formula & space group & theory & result \\
\hline
CaMg5Se6 & C2/m & M11 & calculated min. direct gap 8.099 eV \\
V$_{3}$Ag & Pm$\bar{3}$m, #221 & PET-OMAD-S (machine-learned potential) & frequency of the lowest Γ-point optical mode (negative values denote imaginary frequencies) 132.2 cm^-1 \\